DFT results

Within rev-vdW-DF2, a 3-atom Mg cluster on β-Si3N4(10-10) with 4.5 NH2 and 4.5 NH per nm² (unreacted with the surface) (remark: the same calculation in r2SCAN+rVV10 missed its lab check; the flat form isn't level) is found to have an energy of the non-flat (heaped or upright) geometry referenced to the flat-lying geometry of 0.17 eV.